When the reaction O-SiH3* + H2O → O-SiH2(OH)* + H2 (co-reactant's ligand exchange; following O-H* + SiH3(NiPr2) → O-SiH3* + HNiPr2; the grafted Si is bonded to one O of the surface) on hydroxylated α-cristobalite SiO2(101) with 4.9 single silanols per nm² (1.63 nm² simulation cell) is calculated with transition-state theory on r2SCAN+rVV10 (remark: this method missed its lab check on barriers), the log10 of the rate of crossing the barrier in s⁻¹ (from the gas at 1 Torr, per free site, 100 °C) is -6.0, the log10 of the rate of crossing the barrier in s⁻¹ (from the gas at 1 Torr, per free site, 200 °C) is -4.8, the log10 of the rate of crossing the barrier in s⁻¹ (from the gas at 1 Torr, per free site, 300 °C) is -4.0, the log10 of the rate of crossing the barrier in s⁻¹ (from the gas at 1 Torr, per free site, 400 °C) is -3.5, the log10 of the rate constant of crossing the barrier in s⁻¹ (from the adsorbed state, 100 °C) is -3.6 and the log10 of the rate constant of crossing the barrier in s⁻¹ (from the adsorbed state, 200 °C) is -0.7. We ran transition-state theory on HSE06-D3(BJ)//r2SCAN+rVV10 with a ωB97M-V cluster correction on the reaction SiH2Cl2(g) → SiH2Cl* + Cl* (dissociative adsorption) at two bonded surface atoms (bare Si and bare Si) on otherwise H-saturated Si(110) (1.25 nm² simulation cell) (remark: r2SCAN+rVV10 missed its lab check on barriers) and found that its log10 of the rate of crossing the barrier in s⁻¹ (from the gas at 1 Torr, per free site, 400 °C) is 3.3, its log10 of the rate of crossing the barrier in s⁻¹ (from the gas at 1 Torr, per free site, 600 °C) is 2.8, its log10 of the rate of crossing the barrier in s⁻¹ (from the gas at 1 Torr, per free site, 800 °C) is 2.6, its log10 of the rate of crossing the barrier in s⁻¹ (from the gas at 1 Torr, per free site, 1000 °C) is 2.4, its log10 of the rate constant of crossing the barrier in s⁻¹ (from the adsorbed state, 400 °C) is 11.0 and its log10 of the rate constant of crossing the barrier in s⁻¹ (from the adsorbed state, 600 °C) is 11.2.